With HSE06 on r2SCAN geometries, we obtain for a Ga atom (bonded to 6 O; to 4 O without the defect; 3.72 Å from the defect) at interstitial H (charge -1; as H on metal; nearest metals In at 1.8 Å, In at 2.0 Å, Ga at 2.4 Å, Ga at 3.3 Å and Ga at 3.6 Å) in amorphous ternary oxide containing indium and gallium in a mole ratio of 2 to 1 (remark: such values missed their lab check; a learned potential made the glass; usually not the lowest form at this charge) a ⁷¹Ga C_Q of 19.3 MHz.